Computed values

| Formula | Symmetry | Case | Functional | Remark | Result |
|---|---|---|---|---|---|
| anti-CdI2-type OTi2 (10-10) surface | P-3m1 | film thickness 7.7 Å | LDA | - | density of states within about 0.2 eV of the Fermi level 1.439 states/eV per atom |
| orthorhombic Ge4Si2Ta3 (001) surface | C222 | film thickness 20.0 Å | r²SCAN | - | density of states within about 0.2 eV of the Fermi level 0.524 states/eV per atom |
| L12 Ni3Pt (111) surface | - | film thickness 4.2 Å | PBE | - | density of states within about 0.2 eV of the Fermi level 1.818 states/eV per atom; spin polarisation near the Fermi level -78.17 %; largest spin moment on one atom 0.762 μB |
| orthorhombic Mo4Ta (010) surface | Fmmm | film thickness 6.7 Å | PBE | - | density of states within about 0.2 eV of the Fermi level 0.996 states/eV per atom |
| L12 Ni3Pd (111) surface | - | film thickness 4.2 Å | WC | - | density of states within about 0.2 eV of the Fermi level 1.927 states/eV per atom; spin polarisation near the Fermi level -80.59 %; largest spin moment on one atom 0.761 μB |
| monoclinic Ir6Ru | C2/m | - | PBE | - | density of states within about 0.2 eV of the Fermi level 0.890 states/eV per atom |
| monoclinic Cu5Pt (100) surface | C2/m | film thickness 15.7 Å | r²SCAN | - | density of states within about 0.2 eV of the Fermi level 0.329 states/eV per atom |
| tetragonal AsClFe2 | P4mm | - | LDA | - | density of states within about 0.2 eV of the Fermi level 0.487 states/eV per atom; mean Fermi velocity 2.985 10⁵ m/s; spin polarisation near the Fermi level 29.02 %; largest spin moment on one atom 2.295 μB |
| tetragonal AlCu2Ti (110) surface | P4mm | film thickness 10.3 Å | r²SCAN | - | density of states within about 0.2 eV of the Fermi level 0.682 states/eV per atom |
| orthorhombic AsPTa2 (010) surface | Imm2 | film thickness 6.8 Å | PBEsol | - | density of states within about 0.2 eV of the Fermi level 0.539 states/eV per atom |
| orthorhombic CuLiNbZr (010) surface | Pmm2 | film thickness 15.2 Å | LDA | - | density of states within about 0.2 eV of the Fermi level 0.908 states/eV per atom |
| rhombohedral NbSSe | R3m | - | LDA | - | density of states within about 0.2 eV of the Fermi level 0.901 states/eV per atom; mean Fermi velocity 2.298 10⁵ m/s |
| rock-salt InAs | Fm-3m | (001) surface, 11.3 Å film | rSCAN | - | density of states within about 0.2 eV of the Fermi level 0.468 states/eV per atom |
| tetragonal CoCuNi (110) surface | I4mm | film thickness 3.5 Å | PBEsol | - | density of states within about 0.2 eV of the Fermi level 1.065 states/eV per atom; spin polarisation near the Fermi level -62.29 %; largest spin moment on one atom 1.820 μB |
| C11b Si2W | - | - | optB88-vdW | - | density of states within about 0.2 eV of the Fermi level 0.084 states/eV per atom |
| β-AlLi | - | - | WC | - | density of states within about 0.2 eV of the Fermi level 0.178 states/eV per atom; mean Fermi velocity 5.539 10⁵ m/s |
| cubic AuPbY (110) surface | F-43m | film thickness 14.3 Å | PBEsol | - | density of states within about 0.2 eV of the Fermi level 0.390 states/eV per atom |
| Ta | - | slab cut parallel to the (110) plane, thickness ≈ 14 Å | LDA | - | density of states within about 0.2 eV of the Fermi level 1.283 states/eV per atom |
| tetragonal Al2NiTi | I4/mmm | - | PBE | - | density of states within about 0.2 eV of the Fermi level 1.030 states/eV per atom; mean Fermi velocity 2.170 10⁵ m/s; spin polarisation near the Fermi level 13.85 %; largest spin moment on one atom 0.677 μB |
| C1b CoMnSb (110) surface | - | film thickness 4.1 Å | PBE | - | density of states within about 0.2 eV of the Fermi level 0.862 states/eV per atom; spin polarisation near the Fermi level 64.86 %; largest spin moment on one atom 3.160 μB |
| tetragonal CoFeTe2 | P-4m2 | 2D form, 3-layer | rev-vdW-DF2 | doubtful | density of states within about 0.2 eV of the Fermi level 0.683 states/eV per atom |
| trigonal SeSnTe (11-20) surface | P3m1 | film thickness 6.2 Å | r²SCAN | - | density of states within about 0.2 eV of the Fermi level 0.282 states/eV per atom |
| hexagonal C2MoSi (11-20) surface | P63mc | film thickness 7.8 Å | r²SCAN | - | density of states within about 0.2 eV of the Fermi level 0.427 states/eV per atom |
| Pt2Mo-type Ni2V (110) surface | Immm | film thickness 8.1 Å | PBEsol | - | density of states within about 0.2 eV of the Fermi level 1.215 states/eV per atom |